| Formula | Case | Method | Mean length of the stretching bonds [Å] |
|---|---|---|---|
| hydroxylated α-cristobalite SiO₂(101) (single silanols, 4.9 OH/nm²) | band of the O-H stretch of weakly hydrogen-bonded OH bonded to Si (the higher in wavenumber of 2 such; one mode per cell) at the reacting site before the step O-HfI3* + H → O-HfI2* + HI (earlier: HfI4 binds at O-H and loses I as HI), cell covering 1.6 square nanometres | rev-vdW-DF2 | 0.977 |